{"compound": "Mg3Rh2Cu", "space_group": "No. 65", "method": "r2SCAN+rVV10", "net spin moment [μ_B/atom]": 0.0}
{"compound": "MoRuP", "space_group": "Pnma", "method": "r2SCAN", "net spin moment [μ_B/atom]": 0.0}
{"compound": "CaGa(HPO4)(PO4)·2H2O", "space_group": "No. 4", "method": "r2SCAN+rVV10", "net spin moment [μ_B/atom]": 0.0}
{"compound": "In2O(PO4)", "space_group": "No. 2", "method": "HSEsol", "net spin moment [μ_B/atom]": 0.0}
{"compound": "RaSr(O2)2", "space_group": "No. 12", "method": "r2SCAN+rVV10", "net spin moment [μ_B/atom]": 0.0}
{"compound": "Fe4Ni15Sn", "space_group": "No. 83", "method": "r2SCAN", "net spin moment [μ_B/atom]": 1.1}
{"compound": "Zn4B6O13", "space_group": "No. 217", "method": "HSE06", "net spin moment [μ_B/atom]": 0.0}
{"compound": "Ag16Ge7RuO24", "space_group": "P1", "method": "HSE06", "net spin moment [μ_B/atom]": 0.0}
{"compound": "triclinic perovskite bismuth nickel oxide", "method": "r2SCAN+U", "net spin moment [μ_B/atom]": 0.0}
{"compound": "pyrochlore Ho2Pt2O7", "method": "r2SCAN", "remark": "4f moments left out", "net spin moment [μ_B/atom]": 0.0}
{"compound": "WMnPt6", "space_group": "No. 123", "method": "r2SCAN", "net spin moment [μ_B/atom]": 0.0}
{"compound": "V3SiN", "space_group": "No. 63", "method": "r2SCAN", "net spin moment [μ_B/atom]": 0.0}
{"compound": "Li4CuAgGe2", "space_group": "No. 122", "method": "r2SCAN+rVV10", "net spin moment [μ_B/atom]": 0.0}
{"compound": "ordered Ba0.5Sr0.5AuBi", "space_group": "No. 164", "method": "r2SCAN+rVV10", "net spin moment [μ_B/atom]": 0.0}
{"compound": "La2IrGe2", "space_group": "No. 12", "method": "r2SCAN", "net spin moment [μ_B/atom]": 0.0}
{"compound": "Ti3Cu", "space_group": "P4/mmm", "method": "r2SCAN", "net spin moment [μ_B/atom]": 0.0}
{"compound": "Sc2SnO5", "space_group": "No. 15", "method": "HSE06", "net spin moment [μ_B/atom]": 0.0}
{"compound": "SrAl2Se4", "space_group": "No. 66", "method": "r2SCAN", "net spin moment [μ_B/atom]": 0.0}
{"compound": "GaV3O8", "space_group": "No. 11", "method": "HSE06", "net spin moment [μ_B/atom]": 0.0}
{"compound": "Nb6AuSb", "space_group": "No. 200", "method": "r2SCAN", "net spin moment [μ_B/atom]": 0.0}
{"compound": "RuGe2", "space_group": "No. 64", "method": "r2SCAN", "net spin moment [μ_B/atom]": 0.0}
{"compound": "Ga3AlN4", "space_group": "Pm", "method": "HSE06+D3", "net spin moment [μ_B/atom]": 0.0}
{"compound": "V5Al4", "space_group": "No. 139", "method": "r2SCAN", "net spin moment [μ_B/atom]": 0.0}
{"compound": "TiIr3O8", "space_group": "No. 71", "method": "r2SCAN", "net spin moment [μ_B/atom]": 0.0}